Y5Rh5Ga (Cmcm) / DFT-r2SCAN / electrons per atom (filled shells, Ga 4p) 2.1 / band centre from the Fermi level (filled shells, Ga 4p) -3.21 eV